Formula	Space group	Method	Mean atomic volume [Å3/atom]
Sr4N2Te	Cmcm	r²SCAN+rVV10	25.4
SrCa3Pd	Amm2, No. 38	DFT (r2SCAN)	37.1
Y2ScIr2	P4/mbm, No. 127	DFT (r2SCAN)	21.6
Mg3Ag3Sn	P63/m, No. 176	DFT (r2SCAN)	19.5